TiZr2HfN4 (P-6m2, no. 187) by EV93 -> density of states within about 0.2 eV of the Fermi level 0.297 states/eV per atom
GaCoRhNb (F-43m, no. 216) by HSE06 (remark: doubtful) -> theoretical band gap 0.31 eV
WTa2N3 (P-6m2, no. 187), (11-20)-oriented surface, 4.4 Å slab by r²SCAN -> work function 4.17 eV
Ni2Pt4Fe3 (C2/m, no. 12) by SevenNet-0 (machine-learned potential) (remark: without LO-TO splitting) -> highest zone-center phonon 212 cm⁻¹